Calculated properties

Crystal  Symmetry  System  Method  Remark  Result
La2NiN2  I4/mmm  neutral Ni-on-N antisite, 25-atom cell  SG4  -  near-Fermi-level density of states (DOS, window half-width ≈ 0.4 eV) 0.400 states/eV per atom
Ca2 Ni2 Zn1  Immm  neutral point defect Vac(Ni), 40-atom cell  PBEsol  -  near-Fermi-level density of states (DOS, window half-width ≈ 0.4 eV) 0.553 states/eV per atom
As4 P1 Se3 Y8  R-3m  neutral point defect O(i), 32-atom cell  MS-B86bl  -  near-Fermi-level density of states (DOS, window half-width ≈ 0.4 eV) 0.224 states/eV per atom
TiVInC  P-3m1  neutral V vacancy, 32-atom cell  r2SCAN  -  near-Fermi-level density of states (DOS, window half-width ≈ 0.4 eV) 0.424 states/eV per atom; spin polarization near EF 2.11 %; total magnetic moment per cell 1.679 Bohr magnetons; max. atomic spin moment ms 0.659 Bohr magnetons
eta-Ti4Cu2O  -  point defect Ge(Cu), 1 in 8  LDA  -  near-Fermi-level density of states (DOS, window half-width ≈ 0.4 eV) 0.899 states/eV per atom; total magnetic moment per cell 0.009 Bohr magnetons; max. atomic spin moment ms 0.001 Bohr magnetons
Pd7CuAs2  I4/mmm  Pb substituting for As, 1 in 6  r2SCAN  -  near-Fermi-level density of states (DOS, window half-width ≈ 0.4 eV) 0.452 states/eV per atom
C1 Si2 Sn1  P2/m  -  r2SCAN  -  near-Fermi-level density of states (DOS, window half-width ≈ 0.4 eV) 0.064 states/eV per atom
Hf4ZrSTe9  Cm  -  rVV10  -  near-Fermi-level density of states (DOS, window half-width ≈ 0.4 eV) 0.273 states/eV per atom
Au8 Ca1 Pd4  C2/m  neutral point defect Au(i), 26-atom cell  BLYP  -  near-Fermi-level density of states (DOS, window half-width ≈ 0.4 eV) 0.356 states/eV per atom
WP2  Cmc21  -  r2SCAN+SOC  -  near-Fermi-level density of states (DOS, window half-width ≈ 0.4 eV) 0.173 states/eV per atom
ordered Hf0.25Zr0.75Zn2  P3m1  neutral point defect Zr(Zn) (site 1 of 4), 36-atom cell  HSE06  -  near-Fermi-level density of states (DOS, window half-width ≈ 0.4 eV) 0.713 states/eV per atom
Y8Hf8Zn15Cd  I4mm  -  SOGGA  -  near-Fermi-level density of states (DOS, window half-width ≈ 0.4 eV) 0.718 states/eV per atom
Cr4 Se8 Sn1  R-3m  neutral point defect Vac(Se) (site 1 of 2), 26-atom cell  PBEsol  -  near-Fermi-level density of states (DOS, window half-width ≈ 0.4 eV) 0.378 states/eV per atom; spin polarization near EF 79.32 %; total magnetic moment per cell 22.16 Bohr magnetons; max. atomic spin moment ms 2.912 Bohr magnetons
In2 Ir5 Sn5  I4mm  -  r2SCAN+rVV10  doubtful: the average over energy may be far from the value at the Fermi level itself, and can even change the other way  near-Fermi-level density of states (DOS, window half-width ≈ 0.4 eV) 0.377 states/eV per atom
Cu2 Ni1 O5 Si1  C2/m  -  LDA  -  near-Fermi-level density of states (DOS, window half-width ≈ 0.4 eV) 0.506 states/eV per atom; spin polarization near EF -15.69 %; max. atomic spin moment ms 1.503 Bohr magnetons
ordered Hf0.75Zr0.25Co  R-3m  neutral point defect Vac(Hf) (site 2 of 2), 32-atom cell  r2SCAN  -  near-Fermi-level density of states (DOS, window half-width ≈ 0.4 eV) 0.423 states/eV per atom; spin polarization near EF 58.37 %; total magnetic moment per cell 13 Bohr magnetons; max. atomic spin moment ms 1.419 Bohr magnetons